Simulation summary

optB88-vdW gives the (11-20) surface of wurtzite GaP (P63mc) (3.8 Å film) an electron affinity χ of 3.88 eV. In the lab, GaP (cubic, F-43m) shows an electron affinity of 4 eV.